compound & space group & functional & calculated band gap [eV] \\
\hline
SnTi3O8 & #65 & r2SCANh & 3.1 \\
Ag5CsTe4 & #13 & DFT (r2SCAN) & 0.0 \\
Pb3GeO5 & P21 & hybrid DFT (HSE06) & 3.3 \\
Ca2AsBr & #166 & hybrid DFT (HSE06) & 2.1 \\
LiAsO3 & #15 & hybrid DFT (HSE06) & 5.4 \\
Cd2SiO4 & #74 & hybrid DFT (HSE06) & 2.8 \\
Lu2BaO4 & #63 & PBE0 & 5.2 \\
V2Sr4O9 & #165 & hybrid DFT (HSE06) & 3.5 \\